crystal, symmetry, system, functional, result
tin lead titanium oxide SnPbTi2O6, P4mm, -, r2SCAN+rVV10, conduction-band effective mass 1.03 m_e
Ti2HfSSe5, P3m1, in the HfSn2SSe5 lattice, HSE06+D3(BJ), computed E_g (direct) 0.954 eV
ZnSiPSb, I212121, -, hybrid DFT (HSE06), ΔE_f -0.14 eV atom⁻¹
2H-SnS2, P-3m1, -, rev-vdW-DF2, volume 23.1 Å3/atom
B2CS, I-42d, -, SCAN, computed energy gap 1.64 eV
ZrAg5O3, P31m, -, hybrid DFT (HSE06), electronic density of states near the Fermi level (within about 0.2 eV) 0.123 states/eV per atom
tantalum niobium silicide Ta2NbSi2, P4/mbm, -, hybrid DFT (HSE06), electronic density of states near the Fermi level (within about 0.4 eV) 0.424 states/eV per atom; highest Gamma-point phonon wavenumber of the calculated cell 480.2 cm^-1; alloy formation enthalpy from the P4/mbm parent compounds Nb3Si2 and Ta3Si2 15.33 meV atom⁻¹
WPt2Cu, P4/mmm, -, DFT (PBEsol), ΔE_f -0.28 eV atom⁻¹